| Formula | System | Theory | Remark | Result |
|---|---|---|---|---|
| α-quartz SiO2(0001) with 9.7 F per nm² | etch step (*O)2SiF2 + HF(g) → (*O)SiF3 + *OH (HF breaking the Si-O back bond), 1.44 nm² cell | r²SCAN+rVV10 | - | length of the newly formed Si–F bond in the product 1.56 Å; length of the newly formed O–H bond in the product 0.96 Å |
| mono-F-terminated Si(100)-(2×1) (one F bonded to each dimer atom) | etch step (*Ge)(*Si)SiF2 + F2(g) → (*Si)SiF3 + *GeF (F2 breaking the Si-Ge back bond; once the site has reacted with 1 F2; Ge in place of one of the site's Si neighbours), 1.18 nm² slab cell | r²SCAN+rVV10 | a ligand bridges two atoms, which the equation doesn't show | length of the newly formed Si-F bond in the product 1.62 Å; length of the newly formed Ge-F bond in the product 1.89 Å |